DFT results

Cd4 Mg1 Te5 in I$\bar{4}$m2, In at the Cd position, site 4e at 0 0 0.2, in the growth that favours it most by r²SCAN+rVV10 with HSE06 band edges (remark: further charges may be stable) -> defect formation energy at mid-gap 0.03 eV